Computed values

PBEsol run on cubic cadmium fluoride, -3% strain along the [001] axis, no transverse cell relaxation finished: energy relative to the unstrained cell = 7.850 meV/atom, uniaxial stress, positive in tension = -5.947 GPa
EAM (force field) run on B11 TiAg, biaxially strained by +1.5% in the (001) plane finished: energy relative to the unstrained cell = 1.591 meV/atom, mean in-plane stress, positive in tension = 0.856 GPa
PBE run on rock salt barium sulfide, biaxially strained by -0.75% in the (111) plane finished: energy relative to the unstrained cell = 0.895 meV/atom, mean in-plane stress, positive in tension = -0.533 GPa
PET-MAD-S 1.6 (machine-learned potential) run on zinc-blende AlP [F-43m], +1.2% biaxial strain in the (001) plane finished: energy relative to the unstrained cell = 2.264 meV/atom, mean in-plane stress, positive in tension = 1.445 GPa
PET-MAD-S 1.6+D3(BJ) (machine-learned potential) run on rock salt strontium sulfide, biaxially strained by +1.5% in the (111) plane finished: energy relative to the unstrained cell = 3.677 meV/atom, mean in-plane stress, positive in tension = 1.424 GPa
PBE run on zinc-blende GaSb [F-43m], -1.2% biaxial strain in the (001) plane finished: energy relative to the unstrained cell = 2.075 meV/atom, mean in-plane stress, positive in tension = -0.961 GPa
CHGNet 0.3.0 (machine-learned potential) run on B2 AuZn [Pm-3m], -0.8% biaxial strain in the (001) plane finished: energy relative to the unstrained cell = -0.018 meV/atom, mean in-plane stress, positive in tension = -0.012 GPa
PET-OMat-S (machine-learned potential) run on rock salt titanium carbide, biaxially strained by +1.6% in the (001) plane finished: energy relative to the unstrained cell = 8.091 meV/atom, mean in-plane stress, positive in tension = 7.661 GPa
LDA run on AlBP2 [#115], biaxially strained by -0.75% in the (110) plane finished: energy relative to the unstrained cell = 1.205 meV/atom, mean in-plane stress, positive in tension = -1.692 GPa
PBE run on antifluorite sodium selenide [#225], biaxially strained by +3% in the (001) plane finished: energy relative to the unstrained cell = 6.102 meV/atom, mean in-plane stress, positive in tension = 1.405 GPa
PET-OMat-S (machine-learned potential) run on wurtzite ZnS [P63mc], +3% biaxial strain in the (0001) plane, other dimensions held finished: energy relative to the unstrained cell = 17.74 meV/atom, mean in-plane stress, positive in tension = 4.306 GPa
SevenNet-0 (machine-learned potential) run on fluorite-type LaH2 [Fm-3m], +3% biaxial strain in the (001) plane finished: energy relative to the unstrained cell = 5.545 meV/atom, mean in-plane stress, positive in tension = 2.037 GPa
PET-OMat-S (machine-learned potential) run on lanthanum hexaboride [#221], biaxially strained by -0.8% in the (001) plane finished: energy relative to the unstrained cell = 1.895 meV/atom, mean in-plane stress, positive in tension = -3.794 GPa
SevenNet-l3i5 (machine-learned potential) run on ZrSiC2 [R3m], +0.75% uniaxial strain along [0001] finished: energy relative to the unstrained cell = 0.551 meV/atom, uniaxial stress, positive in tension = 1.706 GPa
PET-OMat-S (machine-learned potential) run on shandite-type Ni3Sn2S2 [#166], biaxially strained by +1.5% in the (0001) plane finished: energy relative to the unstrained cell = 2.340 meV/atom, mean in-plane stress, positive in tension = 1.371 GPa
vdW-DF2 run on tetragonal BaO2 [I4/mmm], -2.4% biaxial strain in the (001) plane finished: energy relative to the unstrained cell = 11.81 meV/atom, mean in-plane stress, positive in tension = -4.638 GPa
PET-MAD-S 1.6 (machine-learned potential) run on zinc blende cadmium sulfide, -2.25% biaxial strain in (111), no Poisson relaxation finished: energy relative to the unstrained cell = 10.88 meV/atom, mean in-plane stress, positive in tension = -3.216 GPa
PBEsol run on alpha-copper gallium oxide, +2.4% biaxial strain in (0001), no Poisson relaxation finished: energy relative to the unstrained cell = 11.58 meV/atom, mean in-plane stress, positive in tension = 7.085 GPa
r2SCAN run on gold, biaxially strained by +3% in the (110) plane (remark: doubtful) finished: energy relative to the unstrained cell = 14.01 meV/atom
PBEsol run on Ruddlesden-Popper strontium orthotitanate, -3% biaxial strain in (001), no Poisson relaxation finished: energy relative to the unstrained cell = 28.76 meV/atom, mean in-plane stress, positive in tension = -12.06 GPa
GFN1-xTB (tight binding) run on GaAlP2 [#115], biaxially strained by +2.4% in the (110) plane finished: energy relative to the unstrained cell = 7.703 meV/atom, mean in-plane stress, positive in tension = 2.295 GPa
MACE-MPA-0 (machine-learned potential) run on MgCNi3 [Pm-3m], -2% biaxial strain in the (001) plane finished: energy relative to the unstrained cell = 10.10 meV/atom, mean in-plane stress, positive in tension = -7.492 GPa
PBEsol+U run on BeZn2S2Se [#156], biaxially strained by +1.5% in the (0001) plane finished: energy relative to the unstrained cell = 3.227 meV/atom, mean in-plane stress, positive in tension = 2.140 GPa
PBE+D3(BJ) run on cristobalite-type boron arsenate, biaxially strained by +1.5% in the (001) plane finished: energy relative to the unstrained cell = 0.791 meV/atom, mean in-plane stress, positive in tension = 0.955 GPa
PBEsol run on potassium fluoride [#225], +2% biaxial strain in (001), no Poisson relaxation finished: energy relative to the unstrained cell = 2.748 meV/atom, mean in-plane stress, positive in tension = 1.487 GPa
revTPSS run on InAl2P2As [#119], biaxially strained by +3% in the (001) plane finished: energy relative to the unstrained cell = 12.46 meV/atom, mean in-plane stress, positive in tension = 2.863 GPa
PBEsol run on spinel magnesium orthosilicate, +2.4% strain along the [001] axis, no transverse cell relaxation finished: energy relative to the unstrained cell = 4.862 meV/atom, uniaxial stress, positive in tension = 7.142 GPa
MACE-MPA-0 (machine-learned potential) run on hcp Y [P63/mmc], +1.5% biaxial strain in the (11-20) plane, other dimensions held finished: energy relative to the unstrained cell = 4.669 meV/atom, mean in-plane stress, positive in tension = 1.476 GPa
PBE run on zinc telluride, [111] axis strained uniaxially by +3% finished: energy relative to the unstrained cell = 5.524 meV/atom, uniaxial stress, positive in tension = 2.164 GPa
PBEsol run on Sc2InN3 [#139], biaxially strained by +1.5% in the (001) plane finished: energy relative to the unstrained cell = 5.835 meV/atom, mean in-plane stress, positive in tension = 5.330 GPa
PET-OMat-S (machine-learned potential) run on cadmium telluride, biaxially strained by +1.5% in the (001) plane finished: energy relative to the unstrained cell = 1.763 meV/atom, mean in-plane stress, positive in tension = 0.541 GPa
PET-OMAD-S+D3(BJ) (machine-learned potential) run on InAlN2 [#160], biaxially strained by +1.5% in the (0001) plane finished: energy relative to the unstrained cell = 5.681 meV/atom, mean in-plane stress, positive in tension = 4.666 GPa